Computed values

triclinic C11H9Cl2NO6 (P-1, triclinic) was studied in HSE06, where its calculated lowest direct bandgap equals 2.31 eV and its calculated band gap including spin-orbit coupling equals 2.29 eV.
Within r2SCAN+rVV10, monoclinic Cs2GeS4 (C2/m, monoclinic) is found to have a density-of-states mass of conduction electrons of 2.0 m_e, a CB effective density of states at 300 K of 7.1e+19 per cm³, a CB1–CB2 separation of 0.14 eV, an effective mass of holes of 1.2 m_e, a hole DOS mass m_dh of 2.4 m_e and an effective density of states for holes at T = 300 K of 9.3e+19 per cm³.